First-principles data

With r2SCAN, we obtain for a Zn atom (bonded to 4 O; to 5 O without the defect; 2.38 Å from the defect) at an O vacancy with one H 3.5 Å away (charge -1; as H on metal; the missing O was bonded to 3 In and 1 Zn; the metals nearest to the vacant site are Zn at 1.5 Å, Zn at 1.7 Å, Zn at 1.8 Å, Zn at 2.4 Å and Zn at 3.2 Å) in InGaZnO$_{4}$ in the amorphous phase (remark: not checked against measurements; a learned potential made the glass; metals trap two of the electrons, and in HSE06 such forms are almost never as stable as charge +1; includes a lasting rearrangement of the glass; without the cell's charged background, about 0.2 eV higher per unit of positive charge; with the core hole its sign may differ) an initial-state Zn 1s core-level binding energy shift relative to the Zn average in the defect-free film of 0.20 eV and an initial-state Zn 1s core-level binding energy shift relative to the same atom in the defect-free structure of 0.03 eV.
With PBEsol, we obtain for diffusion of the pair of substitutional Ge and a vacancy on Al sites along the Σ3 (112)[1-10] symmetric tilt grain boundary in L12 Al3Sc (remark: not checked against measurements) a migration energy along [1-10] of 1.31 eV, a migration energy along [11-1] of 1.42 eV, a lowest-direction migration energy relative to bulk of 0.15 eV and a migration barrier in the easiest direction minus the bulk's, plus the segregation energy of -0.65 eV.